α-Mg2C3, under biaxial strain of +2% in the (001) plane, other dimensions fixed
functional: rSCAN
remark: doubtful
hole mass (harmonic mean over directions): 1.243 m_e

C2H6Zn (space group P21/c, #14), external pressure of 2 GPa
functional: DFT-LDA
hole mass (harmonic mean over directions): 1.482 m_e

Zn2SnGeN4 (space group Pmn21), +2.25% biaxial strain in the (010) plane, other dimensions held
functional: GGA-PBEsol
hole mass (harmonic mean over directions): 0.213 m_e
energy relative to the unstrained cell: 14.22 meV/atom
mean in-plane stress, positive in tension: 8.042 GPa

RbCsAg2Te2 (space group P-3m1, #164)
functional: TASK
hole mass (harmonic mean over directions): 0.235 m_e